Simulation summary

With LAK on r2SCAN geometries, we obtain for a Ga atom (bonded to 4 O; 3.16 Å from the defect) at an O vacancy (charge 0; the missing O was bonded to 3 Ga; nearest metals Ga at 1.5 Å, Ga at 1.5 Å, Ga at 2.0 Å, Ga at 3.2 Å and Zn at 3.3 Å) in gallium zinc oxide (amorphous, 5 Ga per 1 Zn) (remark: such values missed their lab check; a learned potential made the glass) a ⁷¹Ga quadrupole coupling C_Q (eQV_zz/h) of 16.8 MHz. Calculations on an O atom (bonded to C, and to Pd of the surface) of intact adsorbed Mo(CO)6 on bare Pd(111) surface (surface coverage 0.95 nm⁻²) with r2SCAN ΔSCF on r2SCAN+rVV10 geometries (remark: not checked against measurements; at best metastable, as a reacted form is lower) yield a core-level shift (CLS) of O 1s, after addition of the surface's pre-adsorption work function, with respect to O bound to C in the free hexacarbonylmolybdenum(0) molecule of -3.75 eV, an initial-state part of the O 1s shift (relative to O bonded to C in gaseous hexacarbonylmolybdenum, after adding the adsorbate-free surface's work function) of -0.69 eV and a final-state (screening) part of the O 1s shift (relative to O bonded to C in gaseous hexacarbonylmolybdenum, after adding the adsorbate-free surface's work function) of -3.06 eV. With rev-vdW-DF2, we obtain for an ordered monolayer of the thiol C4H10S (R-SH → RS* + ½ H2, R = butyl) on clean copper (110) surface (5.58 molecules/nm², 1 per cell) (remark: without the metal adatoms that real thiolates bind) a number of tail bonds in the gauche conformation of 0 per cell, a mean number of surface anchoring bonds of 2 per molecule and an average adsorbate–substrate bond length d(S–Cu) of 2.24 Å. Calculations on the etch step (*GeH)(*Si)2Si(OH) + HF(g) + HF(g) → (*GeH)(*Si)SiF(OH) + *SiH + HF(g) (HF breaking the Si-Si back bond, with a second HF as the proton's relay) on Si0.5Ge0.5(100), with OH on each dimer's Si and H on its Ge, on alternate sides of the row (at the Si that starts bonded to O at 1.66, Si at 2.35, Si at 2.36 and Ge at 2.47 Å, whose 2.35 Å bond breaks, 1.22 nm² cell) with HSE06-D3(BJ)//r2SCAN+rVV10 (remark: not checked against measurements; one random arrangement of the alloy) yield an energy of co-adsorption of both molecules prior to reaction (exothermic negative) of -1.31 eV, an energy of reaction for infinitely separated reactants and products of -0.46 eV, a reaction energy from separated reactants to separated products at the most favorable site found of -0.84 eV and a ΔE_rxn from isolated reactants to adsorbed products (before desorption) of -0.94 eV. With DFT-r2SCAN, we obtain for N-on-O substitutional defect near the amorphous SiO2/amorphous InGaZnO4 heterointerface (2.5 Å into the amorphous InGaZnO4 from interface 1, at a site bonded to 1 Ga + 1 In + 1 Zn, Fermi level at the VBM of amorphous InGaZnO4, against N2 molecules and O2 molecules) (remark: one site in one model; includes a wider rearrangement of the stack; not converged with the cell's size; an unsure charge correction; its depth differs with its charge; not checked against measurements) a defect formation energy E_f for q = +5 of 0.46 eV. Calculations on subsurface O interstitial in W(110) (weakest-bound of 6 O_ads per cell (10.5 nm⁻²) taken to its lowest-energy site with depth between 2.15 and 4.3 Å, the rest remaining O_ads) with rev-vdW-DF2 yield an O height above the topmost atoms of the clean surface of -3.68 Å, a distance between O and the closest W atom of 1.97 Å, a distance from O to its nearest O neighbor in the adlayer of 5.09 Å and a Bader charge of the oxygen atom of -1.24 e. With HSE06-D3(BJ)//r2SCAN+rVV10, we obtain for the reaction O-H* + ZrCp(NMe2)3 → O-Zr(C5H5)(NMe2)2* + HNMe2 (first ligand exchange) on hydroxylated wurtzite-structure ZnO(10-10) slab with 3.0 on-top OH, 3.0 bridging OH and 3.0 H2O per nm² (surface supercell of 1.34 nm²) (remark: not checked against measurements) an adsorption energy of the reactant before it reacts (negative values mean binding) of -0.99 eV, an E_rxn (separated products vs. separated reactants) of -1.73 eV, an energy of reaction from isolated reactants to adsorbed products, before any product desorbs of -1.78 eV and an energy of desorption of the gaseous product of 0.05 eV. With PBEsol ΔSCF on r2SCAN+rVV10 geometries, we obtain for a surface Mo atom (bonded to 10 Mo, and to 2 C of the adsorbate; 0.1 Å above the adsorbate-free surface's top heavy atom) beside intact adsorbed RuCp2 on bare Mo(110) (coverage 0.89 per nm²) (remark: its lab check passed, but had no case like this; partly dissociated, with a bond stretched by over 18%) a Mo 3d5/2 core-level binding energy (CLBE, Fermi-level reference, aligned to one measured peak) of 227.80 eV and a Mo 3d5/2 binding energy shift relative to the substrate peak of -0.09 eV. With DFT-r2SCAN, we obtain for Cr_Si at the C core of the vacancy-type Frank partial in SiC (P63mc) (4H, 1/4[0001] Burgers vector, ⟨11-20⟩ line, (0001) fault, lowest core configuration found, one defect per 12.3 Å of dislocation line) a d_NN(Cr), bulk, q = 0 of 1.95 Å, a Lowdin charge of Cr, bulk defect in charge state 0 of 1.12 e, a local magnetic moment of Cr in the bulk host, charge state 0 (Hirshfeld partitioning) of 1.94 μ_B and a defect-induced volume change upon relaxation in the bulk, charge 0 of 3.0 Å³. With binary-encounter-Bethe (BEB) theory on G0W0 levels//ωB97X-D3(BJ), we obtain for gaseous Ca(O2CH) (name: (formato)calcium) (remark: this method missed its lab check) a maximum total electron ionization cross section σ_max of 9.06 Å². With HSE06 on r2SCAN geometries, we obtain for an O atom (bonded to 1 Ga and 3 Zn; 3.57 Å from the defect) at interstitial H (charge +1; as a hydroxyl; nearest metals Zn at 2.6 Å, Zn at 2.6 Å, Zn at 2.7 Å, Zn at 3.1 Å and Ga at 3.4 Å) in gallium zinc oxide (amorphous, 1 Ga per 5 Zn) (remark: such values missed their lab check; a learned potential made the glass; includes a lasting rearrangement of the glass) a ¹⁷O QCC (C_Q) of 2.46 MHz. Calculations on B diffusion along the coincidence interface of W(001) with TiN(001) (8:9 heterointerface supercell, azimuthal angle 45°, misfit strain of -0.2% and -0.2% accommodated in TiN) with DFT-r2SCAN (remark: this method missed its lab check; an idealized interface) yield an activation energy for migration of interstitial B along [010] of 3.23 eV and an activation energy for migration of interstitial B along [-100] of 3.23 eV.